Crystal  Symmetry  Case  Theory  Result
BaZnO2 (barium zinc oxide)  P3_121  under uniaxial strain of -1% in the [1-100] direction  r²SCAN  lowest Γ-point phonon frequency excluding acoustic modes (imaginary reported as negative) 75.88 cm^-1
ordered Cd0.375Zn0.625S  P3m1  -  PET-OMat-S (machine-learned potential)  lowest Γ-point phonon frequency excluding acoustic modes (imaginary reported as negative) 25.12 cm^-1; directionally averaged lattice thermal conductivity κ_L at 300 K 6.934 W/m·K; lattice thermal conductivity κ_⊥ (normal to c) at 300 K 7.550 W/m·K; lattice thermal conductivity κ_L along c at 300 K 5.703 W/m·K; κ_l,avg (300 K, no isotope scattering) 7.166 W/m·K
ordered BeHg2Te0.5Se2.5  Cm  -  HSE  lowest Γ-point phonon frequency excluding acoustic modes (imaginary reported as negative) 28.70 cm^-1
ordered Sc0.5In0.5N  R-3m  -  optB86b-vdW  lowest Γ-point phonon frequency excluding acoustic modes (imaginary reported as negative) 133.2 cm^-1
Cu1 Tl5 Y1  P4/mmm  -  SevenNet-l3i5 (machine-learned potential)  lowest Γ-point phonon frequency excluding acoustic modes (imaginary reported as negative) 32.67 cm^-1
Cd1 Cl1 I1  P3m1  -  DFT-LDA  lowest Γ-point phonon frequency excluding acoustic modes (imaginary reported as negative) 97.37 cm^-1
Ga3Al3TeSe2S3  P31m  -1% biaxial strain in the (0001) plane  PET-OMat-S+D3(BJ) (machine-learned potential)  lowest Γ-point phonon frequency excluding acoustic modes (imaginary reported as negative) 61.68 cm^-1
As1 Bi3 In4  P-43m  -  r²SCAN  lowest Γ-point phonon frequency excluding acoustic modes (imaginary reported as negative) 27.87 cm^-1
r-BN  R3m  +2% biaxial strain in the (0001) plane  GFN1-xTB (tight binding)  lowest Γ-point phonon frequency excluding acoustic modes (imaginary reported as negative) 652.4 cm^-1
C1 Sb1 Zr2  P6_3/mmc  -  HSE  lowest Γ-point phonon frequency excluding acoustic modes (imaginary reported as negative) 82.74 cm^-1
LaCuOTe  P4/nmm  -  vdW-DF2  lowest Γ-point phonon frequency excluding acoustic modes (imaginary reported as negative) -27.81 cm^-1
ordered In0.5Al0.5P0.25Sb0.75  R3m  -  PET-OMAD-S (machine-learned potential)  lowest Γ-point phonon frequency excluding acoustic modes (imaginary reported as negative) 29.32 cm^-1; directionally averaged lattice thermal conductivity κ_L at 300 K 4.494 W/m·K; lattice thermal conductivity κ_⊥ (normal to c) at 300 K 5.697 W/m·K; lattice thermal conductivity κ_L along c at 300 K 2.087 W/m·K; κ_l,avg (300 K, no isotope scattering) 4.510 W/m·K
Ag1 Ge2 Li1 Sr1  I-4m2  fixed SrAgCuGe2 cell  GGA-PBEsol  lowest Γ-point phonon frequency excluding acoustic modes (imaginary reported as negative) 78.39 cm^-1
ordered Mg0.5Cd0.25Hg0.25Te  P3m1  -  r²SCAN  lowest Γ-point phonon frequency excluding acoustic modes (imaginary reported as negative) 21.25 cm^-1
AuAlO2  Pna21  -  r²SCAN  lowest Γ-point phonon frequency excluding acoustic modes (imaginary reported as negative) 49.45 cm^-1
ordered Mg0.5Cd0.5O  R-3m  -  r²SCAN  lowest Γ-point phonon frequency excluding acoustic modes (imaginary reported as negative) 161.5 cm^-1; ε_∞ (isotropic average) 4.181; isotropically averaged refractive index n(λ → ∞) 2.045
TiPt5  Cmmm  on the lattice of TiRu5  MACE-MPA-0 (machine-learned potential)  lowest Γ-point phonon frequency excluding acoustic modes (imaginary reported as negative) 104.9 cm^-1
LiBa2AgBr6  R3  -  MACE-MPA-0 (machine-learned potential)  lowest Γ-point phonon frequency excluding acoustic modes (imaginary reported as negative) 32.57 cm^-1
GeSi5  Imm2  -0.75% uniaxial strain along [010]  GGA-PBEsol  lowest Γ-point phonon frequency excluding acoustic modes (imaginary reported as negative) 110.5 cm^-1
CdHfO3 (cadmium hafnate)  R-3  (10-10)-plane biaxial strain: +2.4%, cell clamped out of plane  PET-OMAD-S (machine-learned potential)  lowest Γ-point phonon frequency excluding acoustic modes (imaginary reported as negative) 87.86 cm^-1
In4S2Te3Se  P1  +1% biaxial strain in the (010) plane  r²SCAN  lowest Γ-point phonon frequency excluding acoustic modes (imaginary reported as negative) 33.91 cm^-1
S2 Te2 Ti1 W1  P-6m2  +2% [11-20] uniaxial strain, lateral dimensions fixed  rVV10  lowest Γ-point phonon frequency excluding acoustic modes (imaginary reported as negative) 27.24 cm^-1
Si1 Ta1 Ti1  P-62m  -  GGA-PBEsol  lowest Γ-point phonon frequency excluding acoustic modes (imaginary reported as negative) 101.6 cm^-1
Ag1 Ni7  Fm-3m  fixed Pd7Ag cell  r²SCAN  lowest Γ-point phonon frequency excluding acoustic modes (imaginary reported as negative) 32.14 cm^-1